{"formula": "C1 Cr1 Mo1", "sg": "P3m1", "case": "(11-20) face, 5.9 Å film", "xc": "PBEsol", "surface formation energy [J/m^2]": 3.46}
{"formula": "YSc2Zn", "sg": "P4/mmm", "case": "neutral Zn vacancy, 32-atom cell, from the pure elements", "xc": "r²SCAN+SOC", "remark": "doubtful: it includes the strain energy of another functional's geometry", "formation enthalpy [eV]": 1.76}